PbSi4CGe4 [Imm2], +2% biaxial strain in the (001) plane by DFT-PBE -> near-Fermi-level density of states (DOS, window half-width ≈ 0.2 eV) 0.107 states/eV per atom, strain energy per atom 6.539 meV per atom, mean biaxial stress (tension positive) 2.484 GPa